{"formula": "As3CuSn2", "sg": "Cc", "xc": "r2SCAN", "formation energy [eV per atom]": -0.1}
{"formula": "MoTa3", "sg": "C2/m", "xc": "PBEsol", "formation energy [eV per atom]": -0.1}
{"formula": "BaGaPdSr", "sg": "R3m", "xc": "PBEsol", "formation energy [eV per atom]": -0.5}
{"formula": "gamma-MoNi3", "xc": "HSE06", "remark": "doubtful: it includes the strain energy of another functional's geometry", "formation energy [eV per atom]": 0.1}
{"formula": "Zr2VSe6", "sg": "R-3", "case": "sheet, 1 layer", "xc": "BEEF-vdW", "remark": "doubtful: it includes the strain energy of another functional's geometry", "formation energy [eV per atom]": -1.0}
{"formula": "Mg4ScZn5", "sg": "P4/mmm", "xc": "PBEsol", "formation energy [eV per atom]": -0.1}
{"formula": "Co2NiSi5V", "sg": "P3m1", "xc": "HSE06", "remark": "doubtful: it includes the strain energy of another functional's geometry", "formation energy [eV per atom]": -0.3}
{"formula": "As3Be2PSi2", "sg": "C2", "xc": "SevenNet-l3i5 (machine-learned potential)", "formation energy [eV per atom]": -0.3}
{"formula": "γ-GeSe4Sr2", "xc": "r2SCAN", "formation energy [eV per atom]": -1.5}
{"formula": "Sc3Se2Si", "sg": "Immm", "xc": "r2SCAN", "formation energy [eV per atom]": -1.6}
{"formula": "N2SeZr2", "sg": "P63/mmc", "xc": "PET-OMat-S (machine-learned potential)", "formation energy [eV per atom]": -1.7}
{"formula": "HSe2V", "sg": "R3m", "xc": "LDA", "remark": "doubtful: it includes the strain energy of another functional's geometry", "formation energy [eV per atom]": -0.6}
{"formula": "HfSnPtS6", "sg": "P312", "xc": "LDA", "remark": "doubtful: it includes the strain energy of another functional's geometry", "formation energy [eV per atom]": -0.8}
{"formula": "AsPd3Se", "sg": "C2/m", "xc": "PET-OMAD-S (machine-learned potential)", "formation energy [eV per atom]": -0.3}
{"formula": "Ga2IrV4Zr", "sg": "I4/mmm", "xc": "HSE06", "remark": "doubtful: it includes the strain energy of another functional's geometry", "formation energy [eV per atom]": -0.2}
{"formula": "Al2B4MoNi3", "sg": "Cm", "xc": "SOGGA", "formation energy [eV per atom]": -0.3}
{"formula": "As4Mg2Sr3", "sg": "C2/m", "xc": "TPSS", "remark": "doubtful: it includes the strain energy of another functional's geometry", "formation energy [eV per atom]": -1.1}
{"formula": "Be3Hg2Se3Te2", "sg": "Cm", "xc": "rSCAN", "formation energy [eV per atom]": -0.5}
{"formula": "FePb", "sg": "P6/mmm", "xc": "PBEsol", "formation energy [eV per atom]": 0.3}
{"formula": "As4CdIn2Si", "sg": "I-42m", "xc": "r2SCAN", "formation energy [eV per atom]": -0.3}
{"formula": "AsNOTh2", "sg": "P2/m", "xc": "HSE06", "remark": "doubtful: it includes the strain energy of another functional's geometry", "formation energy [eV per atom]": -2.4}
{"formula": "BaSn2O3", "sg": "Imma", "xc": "r2SCAN", "formation energy [eV per atom]": -2.0}
{"formula": "ZrTiSn", "sg": "I4/mmm", "xc": "LDA", "remark": "doubtful: it includes the strain energy of another functional's geometry", "formation energy [eV per atom]": -0.5}
{"formula": "BaO8Sn2Sr3", "sg": "Amm2", "xc": "r2SCAN-L", "remark": "doubtful: it includes the strain energy of another functional's geometry", "formation energy [eV per atom]": -2.6}